First-principles data

| Formula | Case | Method | Remark | Result |
|---|---|---|---|---|
| the second transition state in the aqueous cleavage of the W-O bond of WO2(OH)-OWO2OH (a cluster model of WO3) by HF | no further explicit waters, etchant at 1 mol/L, a path on which the metal first binds the new group; at this point: W-O breaks | B3LYP-D4/C-PCM | - | W–O_LG distance (LG: leaving group) 2.909 angstrom; unsigned wavenumber of the imaginary mode 62 cm⁻¹ |
| W(OH)2Cl4 + H2O → W(OH)3Cl3 + HCl (gas-phase protonolysis) | - | ωB97X-D3(BJ) | - | d(W–O) of the new bond in the first product 1.85 angstrom; W–O Mayer bond order in the first product (new bond) 1.23; Hirshfeld atomic charge of tungsten in product 1 0.75 e; length of the newly formed H–Cl bond in the second product 1.28 angstrom; Mayer bond order of the new H-Cl bond in the second product 0.99 |
| the second transition state in the aqueous cleavage of the W-O bond of WO2(OH)-OWO2OH (a cluster model of WO3) by F⁻ | no further explicit waters, etchant at 1 mol/L, a path on which the metal first binds the new group; at this point: W-O breaks and H transfer | B3LYP-D4/C-PCM | - | W–O_LG distance (LG: leaving group) 2.669 angstrom; unsigned wavenumber of the imaginary mode 826 cm⁻¹ |
| aqueous W–O cleavage intermediate of WO2(OH)-OWO2OH (cluster model for WO3) with H3PO4 as the attacking reagent | 3 further explicit waters, etchant at 1 mol/L, a path on which the metal first binds the new group; at this point: with the bond whole and a new group other than water on the metal | B3LYP-D4/C-PCM | - | W–O_LG distance (LG: leaving group) 1.857 angstrom |
| the gas-phase reaction WF6 + Si(OOH)(OSiH3)3 → W(OOSi(OSiH3)3)F5 + HF | second reactant: a molecular model of a hydroperoxide; surface modeled: silica | ωB97X-D3(BJ) | the new group bends back onto the metal, which a surface may not allow | d(W–O) of the new bond in the first product 1.94 angstrom; W–O Mayer bond order in the first product (new bond) 0.97; Hirshfeld atomic charge of tungsten in product 1 0.90 e |